| crystal | symmetry | case | method | magnetic moment of Li at the transition state [Bohr magnetons] | defect relaxation volume in the saddle-point configuration [Å³] | d_min(Li-Ti) at the TS [Å] | d_min(Li-Al) at the TS [Å] |
|---|---|---|---|---|---|---|---|
| Ti2AlN | P63/mmc | lithium diffusion by exchange with a vacancy, occupying the Al lattice site, associated with a missing Al atom | r²SCAN | 0 | 4.8 | 2.84 | 2.91 |